{"formula": "aqueous oxidation of the Si-Si bond of Si(OH)-Si at a corner of a ten-atom cage cut from silicon and capped with H, as on a (111) face (a cluster model of silicon) by peracetic acid with HF", "case": "3 additional explicit waters, 1 M preassociated etchant, alternative (not the lowest) path, one-step oxidation", "xc": "ωB97M-V/SMD//B3LYP-D4", "remark": "this method missed its lab check", "ΔG‡ at 25 °C (maximum rise in G from the reactants or any prior minimum) [kJ/mol]": 95.2}
{"formula": "cleavage of the Si–Si bond in the Si cluster model SiH(SiH3)2-SiH3 by HF in water", "case": "1 M etchant, +6 explicit H2O, direct reaction, no adduct formed", "xc": "LC-ωPBE-D3(BJ)/SMD//B3LYP-D4", "remark": "this method missed its lab check", "ΔG‡ at 25 °C (maximum rise in G from the reactants or any prior minimum) [kJ/mol]": 133.5, "log₁₀(k_TST/s⁻¹) per bond (25 °C, [etchant] = 1 M)": -10.6}
{"formula": "hydrolysis of the Si–H bond of SiH2(OH)-H in water", "case": "pure water, 3 explicit water molecules added, direct adduct-free alternative to the lowest pathway identified", "xc": "r²SCAN-D4/SMD//B3LYP-D4", "remark": "this method missed its lab check", "ΔG‡ at 25 °C (maximum rise in G from the reactants or any prior minimum) [kJ/mol]": 85.8}
{"formula": "HF2⁻-induced rupture of the Ge–Ge bond in the model germanium cluster GeH2(OH)-GeH3 in water with NH4⁺ present", "case": "3 extra explicit H2O, [preassociated etchant] = 1 M, direct route, no adduct", "xc": "ωB97M-V/C-PCM//B3LYP-D4", "remark": "this method missed its lab check; ωB97M-V's barriers for Ge and SiGe are far above those from measured etch rates", "ΔG‡ at 25 °C (maximum rise in G from the reactants or any prior minimum) [kJ/mol]": 134.4, "log10 k (Eyring, per bond, k in s⁻¹, 25 °C, 1 M preassociated etchant)": -10.7}
{"formula": "oxidation of the Si–Si bond in the silicon cluster model SiHF2-SiH3 by HO2⁻ in aqueous solution", "case": "3 further explicit waters, etchant at 1 mol/L, a second alternative to the lowest path found, multistep oxidation", "xc": "LC-ωPBE-D3(BJ)/SMD//B3LYP-D4", "remark": "this method missed its lab check; rough, as a constrained structure stands in for a saddle", "ΔG‡ at 25 °C (maximum rise in G from the reactants or any prior minimum) [kJ/mol]": 52.2}
{"formula": "aqueous oxidation of the Si-H bond of Si(SiH3)2F-H (a cluster model of silicon) by peracetic acid with HF", "case": "3 more explicit waters, c(etchant) = 1 mol/L, etchant preassembled, oxidation in multiple steps", "xc": "r²SCAN-D4/SMD//B3LYP-D4", "remark": "this method missed its lab check", "ΔG‡ at 25 °C (maximum rise in G from the reactants or any prior minimum) [kJ/mol]": 45.9, "log10 k (Eyring, per bond, k in s⁻¹, 25 °C, 1 M preassociated etchant)": 4.8}
{"formula": "oxidation reaction of SiH2(OH)-GeH3 (cluster representation of SiGe) at its Si–Ge bond with the aqueous H2O2/F⁻ system", "case": "3 additional explicit waters, 1 M preassociated etchant, alternative (not the lowest) path, multistep oxidation", "xc": "ωB97M-V/SMD//B3LYP-D4", "remark": "this method missed its lab check; ωB97M-V's barriers for Ge and SiGe are far above those from measured etch rates", "ΔG‡ at 25 °C (maximum rise in G from the reactants or any prior minimum) [kJ/mol]": 70.1}
{"formula": "scission of the Sn-O linkage in Sn(OH)3-OZn(OH)(H2O)2, a cluster model for an oxide containing In, Ga, Zn or Sn such as IGZO or ITO, by HF in water", "case": "extra explicit H2O: 3, etchant: 1 mol/L, path: alternative to lowest found, mechanism: metal binds incoming group first", "xc": "r²SCAN-D4/SMD//B3LYP-D4", "remark": "this method missed its lab check; the metal has fewer neighbors than in many solids, so may react far more easily than its film; the metal may hold too few waters; ωB97M-V's barriers on metals are below measured ones; forms with a further bridge, which can be much lower, were left out", "ΔG‡ at 25 °C (maximum rise in G from the reactants or any prior minimum) [kJ/mol]": 62.8}
{"formula": "H2PO4⁻-mediated aqueous-phase cleavage of the Si-O bond at Si(OH)2-O in the ring Si(OH)2O(SiH2O)3, standing for SiO2", "case": "microsolvated by 3 extra waters, 1 mol/L etchant, associative route, not the most favorable path found", "xc": "r²SCAN-D4/SMD//B3LYP-D4", "remark": "this method missed its lab check", "ΔG‡ at 25 °C (maximum rise in G from the reactants or any prior minimum) [kJ/mol]": 64.3}
{"formula": "breaking of the germanium-germanium bond in Ge(OH)F2-GeH3 (a molecular model of germanium) by the HF2⁻ ion in water", "case": "microsolvated by 3 extra waters, 1 mol/L etchant, associative route, not the most favorable path found", "xc": "PBE0-D3(BJ)/SMD//B3LYP-D4", "remark": "this method missed its lab check; rough, as a constrained structure stands in for a saddle; ωB97M-V's barriers for Ge and SiGe are far above those from measured etch rates", "ΔG‡ at 25 °C (maximum rise in G from the reactants or any prior minimum) [kJ/mol]": 142.8}
{"formula": "reaction of TaO(OH)2-NHTaO(OH)2 (a model cluster for the oxidized tantalum nitride surface) with H2O2 in water that breaks the Ta–N bond without O–O cleavage", "case": "3 added explicit waters, c(etchant) = 1 mol/L, via initial addition of the new group to the metal", "xc": "ωB97M-V/C-PCM//B3LYP-D4", "remark": "this method missed its lab check; the metal has fewer neighbors than in many solids, so may react far more easily than its film; the metal may hold too few waters; ωB97M-V's barriers on metals are below measured ones; forms with a further bridge, which can be much lower, were left out", "ΔG‡ at 25 °C (maximum rise in G from the reactants or any prior minimum) [kJ/mol]": 44.1, "log₁₀(k_TST/s⁻¹) per bond (25 °C, [etchant] = 1 M)": 5.1}
{"formula": "water-induced Si–O bond scission in aqueous SiF3-OSiH3 (a molecular model of SiO2)", "case": "+6 explicit H2O, pure H2O, associative", "xc": "r²SCAN-D4/SMD//B3LYP-D4", "remark": "this method missed its lab check; rough, as its top isn't a saddle", "largest free energy barrier at 25 °C measured from the reactants or any preceding on- or off-pathway minimum [kJ/mol]": 28.5, "per-bond log10 TST rate (rate in s⁻¹) in water alone at T = 25 °C": 7.8}
{"formula": "the aqueous oxidation of the Si-Si bond of Si(OH)2-Si on an edge of a ten-atom cage cut from silicon and capped with H, as on a (100) face (a cluster model of silicon) by H2O2 with F⁻", "case": "3 further explicit waters, etchant at 1 mol/L, its parts already together, an alternative to the lowest path found, multistep oxidation", "xc": "ωB97M-V/SMD//B3LYP-D4", "remark": "this method missed its lab check", "ΔG‡ at 25 °C (maximum rise in G from the reactants or any prior minimum) [kJ/mol]": 62.6}
{"formula": "aqueous cleavage of the Ge-O bond of Ge(GeH3)2(OH)-OGeH3 (a cluster model of germanium's native oxide) by acid hydrolysis with H3O⁺", "case": "3 extra explicit H2O, [etchant] = 1 M, associative pathway", "xc": "r²SCAN-D4/SMD//B3LYP-D4", "remark": "this method missed its lab check", "ΔG‡ at 25 °C (maximum rise in G from the reactants or any prior minimum) [kJ/mol]": 35.6, "log₁₀(k_TST/s⁻¹) per bond (25 °C, [etchant] = 1 M)": 6.6}
{"formula": "germanium–oxygen bond rupture by the combined action of HF and H3O⁺ in water for the GeF3–OSi(OH)3 cluster representing germanium silicate", "case": "3 additional explicit solvent waters, etchant standard state 1 mol/L, etchant pieces together from the start, second alternative route, associative", "xc": "r²SCAN-D4/SMD//B3LYP-D4", "remark": "this method missed its lab check; rough, as a constrained structure stands in for a saddle", "ΔG‡ at 25 °C (maximum rise in G from the reactants or any prior minimum) [kJ/mol]": 37.8}
{"formula": "the aqueous cleavage of the Si-O bond of SiF3-OSi(OH)3 (a cluster model of SiO2) by water (helped by acetic acid)", "case": "3 further explicit waters, etchant at 1 mol/L, an alternative to the lowest path found, associative path", "xc": "r²SCAN-D4/SMD//B3LYP-D4", "remark": "this method missed its lab check", "ΔG‡ at 25 °C (maximum rise in G from the reactants or any prior minimum) [kJ/mol]": 27.6}
{"formula": "Si-C bond rupture in the SiF3-CH2Cl model cluster by HF(aq), representing a pristine or plasma-processed low-k film", "case": "3 extra explicit H2O, [etchant] = 1 M, associative pathway", "xc": "PBE0-D3(BJ)/SMD//B3LYP-D4", "remark": "this method missed its lab check", "ΔG‡ at 25 °C (maximum rise in G from the reactants or any prior minimum) [kJ/mol]": 133.0, "log₁₀(k_TST/s⁻¹) per bond (25 °C, [etchant] = 1 M)": -10.5}
{"formula": "cleavage of the Sb–O linkage in the Sb(OH)2-OSb(OH)2 cluster (native-oxide model for Sb-containing III-V compounds) by H3PO4 in aqueous solution", "case": "microsolvated by 3 extra waters, 1 mol/L etchant, associative route, not the most favorable path found", "xc": "ωB97M-V/SMD//B3LYP-D4", "remark": "this method missed its lab check; rough, as a constrained structure stands in for a saddle", "ΔG‡ at 25 °C (maximum rise in G from the reactants or any prior minimum) [kJ/mol]": 31.9}
{"formula": "cleavage of the Ti–O bond by aqueous F⁻ in the Ti(OH)3-OTi(OH)3 cluster model of TiO2", "case": "6 added explicit waters, c(etchant) = 1 mol/L, via initial addition of the new group to the metal", "xc": "r²SCAN-D4/SMD//B3LYP-D4", "remark": "this method missed its lab check; the metal has fewer neighbors than in many solids, so may react far more easily than its film; the metal may hold too few waters; ωB97M-V's barriers on metals are below measured ones; forms with a further bridge, which can be much lower, were left out", "ΔG‡ at 25 °C (maximum rise in G from the reactants or any prior minimum) [kJ/mol]": 43.8, "log₁₀(k_TST/s⁻¹) per bond (25 °C, [etchant] = 1 M)": 5.1}
{"formula": "aqueous-phase hydrolytic Si–Br bond scission facilitated by HF in the SiH2(SiH3)–Br cluster representing a halogen-etched Si surface", "case": "3 added explicit waters, c(etchant) = 1 mol/L, direct no-adduct path instead of the lowest path located", "xc": "r²SCAN-D4/SMD//B3LYP-D4", "remark": "this method missed its lab check; rough, as a constrained structure stands in for a saddle", "ΔG‡ at 25 °C (maximum rise in G from the reactants or any prior minimum) [kJ/mol]": 34.6}
{"formula": "HF2⁻-induced splitting of Sn(OH)3-OSn(OH)3 (SnO2 model cluster) at its Sn–O bond under aqueous conditions", "case": "6 added explicit waters, c(etchant) = 1 mol/L, via initial addition of the new group to the metal", "xc": "ωB97M-V/SMD//B3LYP-D4", "remark": "this method missed its lab check; the metal has fewer neighbors than in many solids, so may react far more easily than its film; the metal may hold too few waters; ωB97M-V's barriers on metals are below measured ones; forms with a further bridge, which can be much lower, were left out", "ΔG‡ at 25 °C (maximum rise in G from the reactants or any prior minimum) [kJ/mol]": 60.1, "log₁₀(k_TST/s⁻¹) per bond (25 °C, [etchant] = 1 M)": 2.3}
{"formula": "the aqueous oxidation of the Si-Sn bond of SiH3-SnH3 (a cluster model of SiGeSn) by peracetic acid", "case": "3 further explicit waters, etchant at 1 mol/L, multistep oxidation", "xc": "r²SCAN-D4/SMD//B3LYP-D4", "remark": "this method missed its lab check", "ΔG‡ at 25 °C (maximum rise in G from the reactants or any prior minimum) [kJ/mol]": 82.0, "log₁₀(k_TST/s⁻¹) per bond (25 °C, [etchant] = 1 M)": -1.6}
{"formula": "the aqueous oxidation of the Ge-Si bond of GeHF2-SiH3 (a cluster model of SiGe) by H2O2", "case": "3 further explicit waters, etchant at 1 mol/L, multistep oxidation", "xc": "PBE0-D3(BJ)/SMD//B3LYP-D4", "remark": "this method missed its lab check; ωB97M-V's barriers for Ge and SiGe are far above those from measured etch rates", "ΔG‡ at 25 °C (maximum rise in G from the reactants or any prior minimum) [kJ/mol]": 71.1, "log₁₀(k_TST/s⁻¹) per bond (25 °C, [etchant] = 1 M)": 0.3}
{"formula": "H-rich nitride or polysilazane cluster SiH2(NH2)-H: Si-H bond cleavage by aqueous OH⁻", "case": "microsolvated by 3 extra waters, 1 mol/L etchant, associative route, not the most favorable path found", "xc": "PBE0-D3(BJ)/SMD//B3LYP-D4", "remark": "this method missed its lab check", "ΔG‡ at 25 °C (maximum rise in G from the reactants or any prior minimum) [kJ/mol]": 56.7}